Simulation summary

Zr<sub>4</sub>GeP in #124 | r2SCAN | Zr 4d contribution to N(E<sub>F</sub>) in states per eV per Zr atom 0.41 | Ge 4s contribution to N(E<sub>F</sub>) in states per eV per Ge atom 0.006 | Ge 4p contribution to N(E<sub>F</sub>) in states per eV per Ge atom 0.078 | P 3p contribution to N(E<sub>F</sub>) in states per eV per P atom 0.069
W<sub>8</sub>Mn in #139 | r2SCAN | W 5d contribution to N(E<sub>F</sub>) in states per eV per W atom 0.39 | Mn 3d contribution to N(E<sub>F</sub>) in states per eV per Mn atom 0.67
BiTi<sub>8</sub>O<sub>7</sub> in #65 | r2SCAN | Bi 6s contribution to N(E<sub>F</sub>) in states per eV per Bi atom 0.014 | Bi 6p contribution to N(E<sub>F</sub>) in states per eV per Bi atom 0.12 | Ti 3d contribution to N(E<sub>F</sub>) in states per eV per Ti atom 0.79 | O 2p contribution to N(E<sub>F</sub>) in states per eV per O atom 0.053
Y<sub>2</sub>Cu<sub>2</sub>Ge<sub>3</sub> in #63 | r2SCAN | Y 4d contribution to N(E<sub>F</sub>) in states per eV per Y atom 0.37 | Cu 3d contribution to N(E<sub>F</sub>) in states per eV per Cu atom 0.065 | Ge 4s contribution to N(E<sub>F</sub>) in states per eV per Ge atom 0.016 | Ge 4p contribution to N(E<sub>F</sub>) in states per eV per Ge atom 0.16
ScAuGa in #187 | r2SCAN | Sc 3d contribution to N(E<sub>F</sub>) in states per eV per Sc atom 0.56 | Au 5d contribution to N(E<sub>F</sub>) in states per eV per Au atom 0.049 | Ga 4s contribution to N(E<sub>F</sub>) in states per eV per Ga atom 0.017 | Ga 4p contribution to N(E<sub>F</sub>) in states per eV per Ga atom 0.13
Sr2MgIn7 in P-4m2 | r2SCAN | Sr 4d contribution to N(E<sub>F</sub>) in states per eV per Sr atom 0.22 | In 5s contribution to N(E<sub>F</sub>) in states per eV per In atom 0.054 | In 5p contribution to N(E<sub>F</sub>) in states per eV per In atom 0.22
MgNiSn<sub>4</sub> in #140 | r2SCAN | Ni 3d contribution to N(E<sub>F</sub>) in states per eV per Ni atom 0.40 | Sn 5s contribution to N(E<sub>F</sub>) in states per eV per Sn atom 0.080 | Sn 5p contribution to N(E<sub>F</sub>) in states per eV per Sn atom 0.30
V4RuIr3 in Pmc21 | r2SCAN | V 3d contribution to N(E<sub>F</sub>) in states per eV per V atom 0.53 | Ru 4d contribution to N(E<sub>F</sub>) in states per eV per Ru atom 0.14 | Ir 5d contribution to N(E<sub>F</sub>) in states per eV per Ir atom 0.12
Y<sub>2</sub>Au<sub>4</sub>InGa<sub>3</sub> in #115 | r2SCAN | Y 4d contribution to N(E<sub>F</sub>) in states per eV per Y atom 0.84 | Au 5d contribution to N(E<sub>F</sub>) in states per eV per Au atom 0.11 | In 5s contribution to N(E<sub>F</sub>) in states per eV per In atom 0.035 | In 5p contribution to N(E<sub>F</sub>) in states per eV per In atom 0.32 | Ga 4s contribution to N(E<sub>F</sub>) in states per eV per Ga atom 0.042 | Ga 4p contribution to N(E<sub>F</sub>) in states per eV per Ga atom 0.44
Ca<sub>4</sub>CuAgN<sub>2</sub> in #38 | r2SCAN | Ca 3d contribution to N(E<sub>F</sub>) in states per eV per Ca atom 0.069 | Cu 3d contribution to N(E<sub>F</sub>) in states per eV per Cu atom 0.017 | Ag 4d contribution to N(E<sub>F</sub>) in states per eV per Ag atom 0.010 | N 2p contribution to N(E<sub>F</sub>) in states per eV per N atom 0.064
MgRh<sub>2</sub>Pt<sub>8</sub> in #12 | r2SCAN | Rh 4d contribution to N(E<sub>F</sub>) in states per eV per Rh atom 1.94 | Pt 5d contribution to N(E<sub>F</sub>) in states per eV per Pt atom 1.13
Ca<sub>3</sub>Ga<sub>2</sub>GeSi in #44 | r2SCAN | Ca 3d contribution to N(E<sub>F</sub>) in states per eV per Ca atom 0.27 | Ga 4s contribution to N(E<sub>F</sub>) in states per eV per Ga atom 0.039 | Ga 4p contribution to N(E<sub>F</sub>) in states per eV per Ga atom 0.20 | Ge 4s contribution to N(E<sub>F</sub>) in states per eV per Ge atom 0.002 | Ge 4p contribution to N(E<sub>F</sub>) in states per eV per Ge atom 0.14 | Si 3p contribution to N(E<sub>F</sub>) in states per eV per Si atom 0.15
YZrAu<sub>6</sub> in #25 | r2SCAN | Y 4d contribution to N(E<sub>F</sub>) in states per eV per Y atom 0.46 | Zr 4d contribution to N(E<sub>F</sub>) in states per eV per Zr atom 1.14 | Au 5d contribution to N(E<sub>F</sub>) in states per eV per Au atom 0.062
LaPt<sub>2</sub>Zn<sub>3</sub> in #191 | r2SCAN | La 5d contribution to N(E<sub>F</sub>) in states per eV per La atom 0.85 | La 4f contribution to N(E<sub>F</sub>) in states per eV per La atom 0.089 | Pt 5d contribution to N(E<sub>F</sub>) in states per eV per Pt atom 0.18 | Zn 3d contribution to N(E<sub>F</sub>) in states per eV per Zn atom 0.011
Hf<sub>2</sub>Ag<sub>3</sub>In<sub>2</sub> in #12 | r2SCAN | Hf 5d contribution to N(E<sub>F</sub>) in states per eV per Hf atom 1.12 | Ag 4d contribution to N(E<sub>F</sub>) in states per eV per Ag atom 0.062 | In 5s contribution to N(E<sub>F</sub>) in states per eV per In atom 0.056 | In 5p contribution to N(E<sub>F</sub>) in states per eV per In atom 0.37
IrPt3Zn4 in P4/mmm | r2SCAN | Ir 5d contribution to N(E<sub>F</sub>) in states per eV per Ir atom 0.90 | Pt 5d contribution to N(E<sub>F</sub>) in states per eV per Pt atom 0.18 | Zn 3d contribution to N(E<sub>F</sub>) in states per eV per Zn atom 0.013